DFT results

At the r2SCAN+U level, TlPbUCl6 [P-31c] shows an absolute value of the nuclear quadrupole coupling constant of chlorine of 9.47 MHz and a position of the highest-frequency peak in the chlorine NQR spectrum of 4.94 MHz. At the r2SCAN level, ScZr2Si2 [P4/mbm] shows an absolute value of the nuclear quadrupole coupling constant of zirconium of 18.0 MHz, a position of the highest-frequency peak in the zirconium NQR spectrum of 5.36 MHz, a silicon electric field gradient (Vzz) of 2.20 ×10²¹ V/m² and a silicon electric field gradient (EFG) asymmetry parameter of 0.13. According to r2SCAN+rVV10, monoclinic Cs(NH3)OH [C2/m, #12] has an absolute value of the nuclear quadrupole coupling constant of oxygen of 8.32 MHz, a position of the highest-frequency peak in the oxygen NQR spectrum of 2.49 MHz, a nitrogen electric field gradient (Vzz) of -6.80 ×10²¹ V/m², a nitrogen electric field gradient (EFG) asymmetry parameter of 0.04, an absolute value of the nuclear quadrupole coupling constant of nitrogen of 3.36 MHz and a position of the highest-frequency peak in the nitrogen NQR spectrum of 2.55 MHz. At the r2SCAN+rVV10 level, tetragonal Na2MnGeSe4 [I-4, #82] shows an absolute value of the nuclear quadrupole coupling constant of germanium of 12.4 MHz, a position of the highest-frequency peak in the germanium NQR spectrum of 2.07 MHz, a selenium electric field gradient (Vzz) of 32.5 ×10²¹ V/m² and a selenium electric field gradient (EFG) asymmetry parameter of 0.16. According to r2SCAN, orthorhombic Rb2NaInO3 [Cmme, #67] has an absolute value of the nuclear quadrupole coupling constant of indium of 214 MHz and a position of the highest-frequency peak in the indium NQR spectrum of 35.1 MHz. At the r2SCAN level, tetragonal Zr2Ti5Ni2Al [P4/mbm, #127] shows an absolute value of the nuclear quadrupole coupling constant of nickel of 29.4 MHz, a position of the highest-frequency peak in the nickel NQR spectrum of 14.7 MHz, an aluminum electric field gradient (Vzz) of 0.47 ×10²¹ V/m², an aluminum electric field gradient (EFG) asymmetry parameter of 0.00, an absolute value of the nuclear quadrupole coupling constant of aluminum of 1.65 MHz and a position of the highest-frequency peak in the aluminum NQR spectrum of 0.495 MHz. According to r2SCAN, monoclinic Zr2NiGeSi [C2/m, #12] has an absolute value of the nuclear quadrupole coupling constant of germanium of 49.2 MHz, a position of the highest-frequency peak in the germanium NQR spectrum of 8.16 MHz, a silicon electric field gradient (Vzz) of 2.26 ×10²¹ V/m² and a silicon electric field gradient (EFG) asymmetry parameter of 0.06. According to r2SCAN, tetragonal HfTi2Sn [P4/mmm, #123] has an absolute value of the nuclear quadrupole coupling constant of titanium of 34.0 MHz, a position of the highest-frequency peak in the titanium NQR spectrum of 7.28 MHz, a tin electric field gradient (Vzz) of 2.18 ×10²¹ V/m² and a tin electric field gradient (EFG) asymmetry parameter of 0.00.